DFT results

Formula, Symmetry, Functional, Electron effective mass [m0], experiment
zinc telluride, P-3m1, rev-vdW-DF2, 0.13, ZnTe (F-43m): electron mass = 0.12 m_e (weighted average over directions)